Simulation summary

formula  system  method  remark  result
W(110) (bare) against a-Si3N4 terminated by NH2 at 4.3 per nm² and NH at 4.3 per nm²  initial uptake of methoxo(methyl)bis(methylcyclopentadienyl)hafnium after the inhibitor acetic acid (100 Pa; a full layer wherever it stays), P_prec = 10 Pa  transition-state theory on optB88-vdW//r2SCAN+rVV10 (no better than guessing on published processes)  r2SCAN+rVV10 missed its lab check on sticking probabilities; first steps on ideal surfaces, not a film's selectivity; one patch of a glass that a learned potential made; the slab has a lower form; this approach missed its lab check on selectivity; uptake on Si3N4 may be too low; uptake on W(110) is rough  log10 of the uptake rate ratio of W(110) to Si3N4 at 150 °C -31.3; log10 of the uptake rate ratio of W(110) to Si3N4 at 250 °C -25.2; log10 of the uptake rate ratio of W(110) to Si3N4 at 350 °C -21.0
Si(001)-(2×1) slab with the remaining surface sites passivated by hydrogen  band of the Si-Cl stretch of Cl bonded to Si (2 modes per cell) at the reacting site after the step SiH2Cl2(g) → SiH2Cl* + Cl* (at the two atoms of one dimer (bare Si and bare Ge)), simulation cell of 2.4 nm²  r2SCAN+rVV10  the product may have lower forms  lower end of the band's harmonic frequency range 522 cm^-1; highest harmonic normal-mode frequency within the band 548 cm^-1; vibrational wavenumber (harmonic, probing field normal to the surface) 548 cm^-1; infrared absorption wavenumber (harmonic approx., in-plane field) 530 cm^-1